Calculated properties

crystal & symmetry & case & functional & remark & result \\
\hline
cleavage of the Nb–O bond by H3PO4 in water for the NbO(OH)2-ONbO(OH)2 cluster model of Nb2O5 & - & +3 explicit H₂O, c(etchant) = 1 mol/L, metal first coordinates the entering group, alternative to the most favorable path found & PBE0-D3(BJ)/SMD//B3LYP-D4 & this method missed its lab check; rough, as a constrained structure stands in for a saddle; the metal has fewer neighbors than in many solids, so may react far more easily than its film; the metal may hold too few waters; ωB97M-V's barriers on metals are below measured ones; forms with a further bridge, which can be much lower, were left out & Gibbs energy barrier at 25 °C (largest rise from the reactants or any minimum reached first) 37.6 kJ/mol \\
2H-AlN & - & defect pair of a Zn-on-Al substitution and a C-on-N substitution (Zn_Al–C_N), most stable geometry for each charge state & HSE & the spin is unsure; not checked against measurements & transition level above valence band (0/-1) 1.49 eV; pressure coefficient of the transition level's height above the valence band (0/-1) 3 meV/GPa; pressure coefficient of the transition level's depth below the conduction band (0/-1) 40 meV/GPa \\
hydrogenated amorphous silicon carbonitride (SiCN:H) with 21% H (modelled as Si46N32C26H28) & - & reaction Si-C + H2 → Si-H + H-C of one molecule with one Si-C bond, at one 2.09 Å bond picked for a low transition state, with the attacked Si bonded to 2 N and 2 C, and the leaving C to 1 H and 3 Si at angles of 101°, 111° and 129° to the bond, before the molecule comes & r2SCAN+rVV10 & the glass is a bond-switching model & Bader charge of the attacked Si 2.79 e; Bader charge of the leaving C -1.84 e \\
Ni dissolved interstitially in low-k organosilicate glass (SiCOH) with two CH3 groups for every three Si & - & charge: +1, configurational average over supercells & r²SCAN & not checked against measurements; the glass is a bond-switching model & barrier to migrate 10 Å from its lowest site 0.89 eV \\
amorphous indium gallium oxide with an atomic In:Ga ratio of 1:5 & - & Ga atom (bonded to 5 O; 3.55 Å from the defect) at an O vacancy with one H 2.8 Å away (charge -1; as H on metal; the missing O was bonded to 3 Ga; the metals nearest to the vacant site are Ga at 1.5 Å, Ga at 1.7 Å, Ga at 2.2 Å, Ga at 3.2 Å and Ga at 3.3 Å) & LAK on r2SCAN geometries & such values missed their lab check; a learned potential made the glass; metals trap two of the electrons, and in HSE06 such forms are almost never as stable as charge +1; the sign means little, as η is near 1 & quadrupole coupling C_Q of ⁷¹Ga -9.5 MHz \\
aqueous-phase Si–C scission by HF in the Si(OH)3-CH2Si(OH)3 cluster model of SiC or SiCO & - & 3 additional explicit water molecules, 1 M etchant, associative mechanism & r2SCAN-D4/SMD//B3LYP-D4 & this method missed its lab check & Gibbs energy of the reactant complex relative to the separated reactants (25 °C) 9.8 kJ/mol; Gibbs energy of the first transition state relative to the separated reactants (Si-F forms and H transfer, 25 °C) 62.8 kJ/mol; Gibbs energy of the intermediate relative to the separated reactants (adduct, 25 °C) 49.3 kJ/mol; Gibbs energy of the second transition state relative to the separated reactants (Si-C breaks and 3 H transfers, 25 °C) 134.1 kJ/mol; Gibbs energy of the product complex relative to the separated reactants (25 °C) -95.2 kJ/mol \\
gaseous Pt(MeCp)Me3 & - & name: trimethyl(methylcyclopentadienyl)platinum & G0W0@ωB97X-D3(BJ)//ωB97X-D3(BJ) & not checked against measurements & binding energy of occupied level 19 (counted from the highest, with levels of like energy grouped) 21.9 eV; binding energy of occupied level 20 (counted from the highest, with levels of like energy grouped) 22.6 eV; binding energy of occupied level 21 (counted from the highest, with levels of like energy grouped) 24.1 eV; binding energy of occupied level 22 (counted from the highest, with levels of like energy grouped) 27.3 eV \\
diamond cubic Si & Fd-3m & S on Si's site next to Se on Si's site, in its lowest form at each charge & r²SCAN & - & transition level above valence band (+1/0) 0.68 eV; pressure coefficient of the transition level's height above the valence band (+1/0) -11 meV/GPa; pressure coefficient of the transition level's depth below the conduction band (+1/0) -7 meV/GPa \\
amorphous In2O3 & - & O atom (bonded to 4 In; 3.40 Å from the defect) at an O vacancy with one H 2.8 Å away (charge -1; as H on metal; the missing O was bonded to 4 In; the metals nearest to the vacant site are In at 1.8 Å, In at 2.1 Å, In at 2.1 Å, In at 2.6 Å and In at 3.7 Å) & r²SCAN & not checked against measurements; a learned potential made the glass; it may ionize in a larger cell; metals trap two of the electrons, and in HSE06 such forms are almost never as stable as charge +1; without the cell's charged background, about 0.2 eV higher per unit of positive charge; with the core hole its sign may differ & initial-state O 1s binding-energy shift (relative to its element's mean in the defect-free film) 0.10 eV; initial-state O 1s binding-energy shift (relative to the same atom without the defect) 0.06 eV \\
wurtzite GaN & P63mc, #186 & interstitial Fe (Fe_i), total magnetic moment 4 μB for q = +2 and 3 μB for q = +1 & DD-r2SCAN & such values missed their lab check & relaxation energy (charge +2, from the geometry of charge +1) 0.65 eV; Huang Rhys factor (charge +2, from the geometry of charge +1) 16; effective phonon energy (charge +2, along the +2/+1 configuration coordinate) 36 meV; relaxation energy (charge +1, from the geometry of charge +2) 0.70 eV; Huang Rhys factor (charge +1, from the geometry of charge +2) 17; effective phonon energy (charge +1, along the +2/+1 configuration coordinate) 36 meV \\
amorphous indium zinc oxide with an atomic In:Zn ratio of 1:5 & - & O atom (bonded to 4 Zn at 1.95 to 2.01 Å), melt-quench model no. 4, without defects & r2SCAN with semicore states & such values missed their lab check; a learned potential made the glass & quadrupole coupling C_Q of ¹⁷O -1.23 MHz \\
hydroxylated m-ZrO2(-111) at a bridging OH coverage of 4.5 nm⁻² & - & B atom (in BCl2; bonded to 2 Cl, and to 2 O of the surface) of the adsorbed product of the step O-H* + BCl3 → O-BCl2* + HCl, coverage 0.75 × 10¹⁴ cm⁻² & PBEsol ΔSCF on r2SCAN+rVV10 geometries & its lab check passed, but had no case like this; the product may have lower forms & core-level B 1s binding energy (from the vacuum level of the adsorbate-free surface, calibrated to one measured line) 196.94 eV \\
cleavage of iodine from surface-bound SiI2N(CH3)2, with SiIN(CH3)2 and I both staying adsorbed, on Mo5Si3(110) terminated by silicon & - & - & rev-vdW-DF2 & not checked against measurements & reaction energy (each species adsorbed separately) -0.97 eV \\
Ag_5 adsorbed on TMS-functionalized α-cristobalite SiO2(101) (2.4 O-TMS and 2.4 OH groups per nm²) & - & lowest-energy 3D or upright configuration & r2SCAN+rVV10 & may include a change of the surface itself; an atom lies within the surface & shortest Ag-Ag distance within the cluster 2.65 Å; shortest distance to a surface O atom 2.47 Å; net Bader charge on the cluster 0.06 e; net Hirshfeld spin moment on the cluster 0.8 μB; adhesion energy against the free cluster frozen in this shape (positive if bound) 1.28 eV \\
fourth intermediate in the aqueous cleavage of the Si-N bond of Si(NH2)F2-N(SiH3)2 (a cluster model of silicon nitride) by H3PO4 with H3O⁺ & - & 3 further explicit waters, etchant at 1 mol/L, its parts already together, associative path; at this point: adduct & ωB97M-V/SMD//B3LYP-D4 & - & Si-N Wiberg bond order (bond to the leaving group) 0.46; intrinsic atomic orbital charge on the central Si 1.87 e; intrinsic atomic orbital charge on the leaving N -1.08 e \\
NH3(ads) → NH2(ads) + H(ads) on Mo(321) at a N(CH3)2 precoverage of 3.6 nm⁻² & - & slab area 1.11 × 10⁻¹⁴ cm² per cell & harmonic transition-state theory on RPBE//rev-vdW-DF2 & any barrier to entering the layer is left out & log10 of the reaction probability per collision from the gas (300 °C, if the layer doesn't block it) -9.0 \\
MgO & Fm-3m & interstitial H, net spin 1 μB at charge 0 and 0 μB at charge -1 & r²SCAN & one charge is never the lowest (negative U); such values missed their lab check & emission width at 0 K (hole capture at charge -1) 0.75 eV \\
amorphous In-Ga-Zn oxide (In:Ga:Zn = 3:1:1) & - & In atom (bonded to 4 O; to 5 O without the defect; 2.86 Å from the defect) at an O vacancy holding one H (charge +1; as H on metal; the missing O was bonded to 2 In, 1 Ga and 1 Zn; nearest metals Ga at 1.8 Å, Zn at 2.3 Å, In at 2.6 Å, In at 2.9 Å and In at 3.1 Å) & r²SCAN & such values missed their lab check, which had only other elements; a learned potential made the glass & quadrupole coupling C_Q of ¹¹⁵In -344 MHz; field-gradient asymmetry η 0.55 \\
zinc-blende GaP & F-43m, #216 & Ga self-interstitial (Ga_i), total magnetic moment 0 μB for q = +3 and 1 μB for q = +2 & DD-r2SCAN & such barriers missed their lab check, and real ones can be far lower & classical capture barrier from the configuration-coordinate curves (hole capture at charge +2) 0.03 eV; Marcus capture barrier (hole capture at charge +2) 0.03 eV \\
CuAl2 & I4/mcm & Mn-O pair (Mn on Cu's site and interstitial O), θ phase structure, 96-site supercell & RPBE on rescaled r2SCAN geometries & not checked against measurements; the functionals find different magnetic states; only an order of magnitude, with no vibrational entropy & log10 of the equilibrium pairing constant (the pairs' concentration over the product of the lone atoms', all per host atom, in dilute solution at 100 °C) 2.5; log10 of the equilibrium pairing constant (the pairs' concentration over the product of the lone atoms', all per host atom, in dilute solution at 400 °C) 2.0 \\
amorphous In-Zn oxide (In:Zn = 5:1) & - & Zn atom (bonded to 4 O at 1.92 to 2.02 Å), defect-free, quenched sample 7 & LAK on r2SCAN geometries & such values missed their lab check; a learned potential made the glass & quadrupole coupling C_Q of ⁶⁷Zn -15.1 MHz \\
the reaction Si3H8* → SiH3SiHSiH3* + H* on Si-terminated Mo3Si(110) precovered with 14.8 F per nm² & - & 1.35 nm² cell & optB88-vdW//rev-vdW-DF2 & the same calculation in rev-vdW-DF2 missed its lab check on clean surfaces' barriers; the surface itself rearranges; counts from the reactant's rearranged layer; may include a further rebuilding of the surface & energy of the transition state relative to the gas-phase reactant 0.75 eV \\
aqueous reaction H3PO4 + Zn(OH)(TeH)(H2O)2 → Zn(OH)(OP(O)(OH)2)(H2O)2 + TeH2 & - & non-ionized species at 1 mol·L⁻¹ in pure water, solvent not modeled explicitly & PBE0-D3(BJ)/SMD//B3LYP-D4 & checked against only a few measurements & Gibbs energy of reaction at 25 °C 2.4 kJ/mol \\
amorphous In-Ga-Zn oxide (In:Ga:Zn = 2:1:3) & - & O atom (bonded to 1 In, 1 Ga and 1 Zn at 1.81 to 2.09 Å), defect-free, quenched sample 5 & r2SCAN with semicore states & such values missed their lab check; a learned potential made the glass & quadrupole coupling C_Q of ¹⁷O 4.25 MHz \\